First-principles data

Task: estimate the r2SCAN+rVV10 result for Cd3ZnS4 (I-42m).
Answer: calculated least direct gap 1.71 eV

Task: estimate the HSE06 result for orthorhombic BeO3Zn2 (Cmc21).
Answer: calculated least direct gap 3.98 eV

Q: What does HSE06 give for ZrMo2O8 (Pmn21)?
A: The calculated least direct gap is 4.78 eV.

Task: estimate the HSE06 result for monoclinic Li6Nb2O7 (C2/c).
Answer: calculated least direct gap 1.64 eV, calculated band gap with spin-orbit coupling 1.22 eV, density 3.94 g/cm³ and energy above competing phases 45 meV/atom

Q: What does HSE06 give for BaGe2P2 (P42mc)?
A: The calculated least direct gap is 1.29 eV and the calculated band gap with spin-orbit coupling is 1.24 eV.

Q: What does HSE06+D3 give for tetragonal Ga2PSb (I-42d)?
A: The calculated least direct gap is 1.75 eV, the calculated band gap with spin-orbit coupling is 1.48 eV, the density is 5.21 g/cm³ and the energy above competing phases is 33 meV/atom.

Q: What does HSE06+D3 give for monoclinic AlCuSTe (Cc)?
A: The calculated least direct gap is 2.48 eV, the calculated band gap with spin-orbit coupling is 2.43 eV, the density is 4.78 g/cm³ and the energy above competing phases is 51 meV/atom.

Q: What does HSE06 give for hexagonal CdCl2NO3Rb (P63/mmc)?
A: The calculated least direct gap is 5.11 eV.

Task: estimate the HSE06 result for monoclinic F8Nb2O (C2/m).
Answer: calculated least direct gap 4.84 eV and calculated band gap with spin-orbit coupling 4.81 eV

Q: What does HSE06 give for monoclinic LaSc3Te6 (P21/m)?
A: The calculated least direct gap is 0.49 eV.

Task: estimate the HSE06 result for rhombohedral Bi6O8S (R-3).
Answer: calculated least direct gap 3.22 eV, calculated band gap with spin-orbit coupling 2.70 eV and density 8.11 g/cm³

Task: estimate the HSE06 result for rutile SnO2 (P42/mnm).
Answer: calculated least direct gap 2.56 eV
Experimentally, it has a band gap of 3.7 eV (rutile, 0 K).

Task: estimate the HSE06 result for RbSbS3 (P21).
Answer: calculated least direct gap 2.52 eV and calculated band gap with spin-orbit coupling 2.43 eV

Q: What does HSE06 give for Ba3Sn2S7 (P21/c)?
A: The calculated least direct gap is 3.33 eV and the calculated band gap with spin-orbit coupling is 3.31 eV.

Task: estimate the r2SCAN0 result for triclinic La4NiO18Si5 (P1).
Answer: calculated least direct gap 3.57 eV, density 4.34 g/cm³ and energy above competing phases 156 meV/atom

Task: estimate the HSE06 result for monoclinic F8H2Na2Pt (C2/m).
Answer: calculated least direct gap 4.77 eV and calculated band gap with spin-orbit coupling 4.58 eV

Task: estimate the HSE06 result for tetragonal AuRbSe3Sn (P4cc).
Answer: calculated least direct gap 2.34 eV

Q: What does r2SCAN+rVV10 give for SnGeSe2 (Pmc21)?
A: The calculated least direct gap is 1.23 eV.

Q: What does HSE06 give for monoclinic AsBePSn (Cc)?
A: The calculated least direct gap is 1.55 eV.

Task: estimate the r2SCANh result for triclinic Hg3Mg8S12Zn (P1).
Answer: calculated least direct gap 2.97 eV, calculated band gap with spin-orbit coupling 2.96 eV, density 3.74 g/cm³ and energy above competing phases 34 meV/atom

Task: estimate the r2SCAN result for zinc-blende OZn.
Answer: calculated least direct gap 1.12 eV
Measurements on OZn (F-43m) find a band gap of 3.27 eV (zinc blende).

Q: What does HSE06 give for Hg3CdTe4 (P-43m)?
A: The calculated least direct gap is 0.33 eV.

Q: What does HSE06 give for rhombohedral MgO3S (R-3)?
A: The calculated least direct gap is 6.47 eV.

Q: What does HSE06+D3 give for wolframite-type O4WZn?
A: The calculated least direct gap is 4.56 eV, the calculated band gap with spin-orbit coupling is 4.52 eV, the density is 8.03 g/cm³ and the energy above competing phases is -51 meV/atom.
Experimentally, O4WZn (P2/c) has a density of 7.87 g/cm³.

Q: What does r2SCAN give for tetragonal NaNdO4Ti (P-421m) (remark: 4f levels left out)?
A: The calculated least direct gap is 3.06 eV.

Task: estimate the HSE06 result for KCdZn2(BO3)2F (P-31c).
Answer: calculated least direct gap 5.02 eV

Task: estimate the HSE06 result for tetragonal BCuHg2Se4 (I-4).
Answer: calculated least direct gap 0.71 eV and calculated band gap with spin-orbit coupling 0.62 eV

Q: What does HSE06 give for tetragonal Ag2BInS4 (I-4)?
A: The calculated least direct gap is 2.43 eV.

Task: estimate the HSE06 result for CaV3O8 (C2/m).
Answer: calculated least direct gap 2.65 eV, density 3.31 g/cm³ and energy above competing phases 18 meV/atom

Task: estimate the HSE06 result for Sc2TeO6 (P321).
Answer: calculated least direct gap 5.07 eV and calculated band gap with spin-orbit coupling 4.97 eV

Q: What does HSE06 give for orthorhombic In4PbTe7 (Pmn21)?
A: The calculated least direct gap is 2.20 eV and the calculated band gap with spin-orbit coupling is 1.83 eV.

Q: What does HSE06 give for triclinic F2O3Te2 (P-1)?
A: The calculated least direct gap is 4.82 eV.